Calculations on an O atom (neighbours Zn at 1.93 Å (which has 4 O), Zn at 2.01 Å (4 O), In at 2.17 Å (5 O), In at 2.43 Å (5 O)) in amorphous InGaZnO4 of low density (5.53 g/cm³) (defect-free, quenched sample 1, 1 eV broadening, energy scale calibrated to ZnO's measured peak) with r2SCAN with a full core hole (remark: such values missed their lab check; a learned potential made the glass) yield an E_onset (O K-edge, σ = 0.25 Mb) of 531.56 eV, a spectral centroid Ec of the oxygen K-edge absorption in the range 528 to 548 eV of 538.13 eV, an O K-edge XAS peak position (1st of 2 peaks) of 532.7 eV and an O K-edge NEXAFS peak energy (2nd peak out of 2) of 534.3 eV.